DFT results

crystal	symmetry	system	theory	remark	result
zirconium diboride	P6/mmm	(112̄0) face, AlB₂-type, stepped cut, slab 15.8 Å, a × b = 5.49 × 7.10 Å, one face, highest-lying B atom	r2SCAN meta-GGA	-	Bader effective charge Q -0.40 e; minimum B-B distance 1.6 angstrom
SrO	Fm-3m	(211) surface, 15.8 Å slab, with a stepped cut in a cell of 7.30 × 8.94 Å, for the Sr atom 1.08 Å below the outermost atom	r2SCAN meta-GGA	may depend on the slab's thickness	Bader effective charge Q 1.48 e; closest Sr-O contact 2.284 angstrom
scandium nitride	Fm3̄m	(110) face, N site 1.45 Å under the highest surface atom, stepped slab, 15.9 Å thick, 4.50 × 6.36 Å² cell	r2SCAN meta-GGA	-	Bader effective charge Q -1.82 e; closest N-Sc contact 2.073 angstrom
LiF	Fm-3m	(211) surface, 15.5 Å slab, with a stepped cut in a cell of 5.64 × 6.91 Å, for the outermost F atom	r2SCAN meta-GGA	the clean faces are a reconstruction, which may need heat to form	Bader effective charge Q -0.91 e; closest F-Li contact 1.835 angstrom
TiAl3	I4/mmm	(101) surface, D022 structure, 17.4 Å slab, with a stepped cut in a cell of 5.06 × 7.40 Å at 73°, for the Ti atom 1.60 Å below the outermost atom	r2SCAN meta-GGA	r2SCAN probably overstates the clean faces' magnetism	Bader effective charge Q 0.89 e; closest Ti-Al contact 2.699 angstrom; atomic magnetic moment 0.50 μ_B
aluminum nitride	F4̄3m	(111) face, one face of a slab cut with steps, 20.2 Å thick, lateral cell 6.18 by 6.18 Å, included angle 60°, uppermost N on that face	r2SCAN meta-GGA	may depend on the slab's thickness	Bader effective charge Q -2.36 e; closest N-Al contact 1.781 angstrom
ZrC	Fm-3m	(210) surface, 15.8 Å slab, with a stepped cut in a cell of 4.71 × 10.54 Å, for the outermost C atom	r2SCAN meta-GGA	-	Bader effective charge Q -1.82 e; closest C-Zr contact 2.212 angstrom
ceria	Fm3̄m	(110) face, fluorite structure, 15.4 Å slab, stepped cleavage, lateral cell 3.85 Å by 10.88 Å, oxygen atom (O) lying 1.83 Å under the outermost atom	r2SCAN meta-GGA	may depend on the slab's thickness	Bader effective charge Q -1.17 e; closest O-Ce contact 2.285 angstrom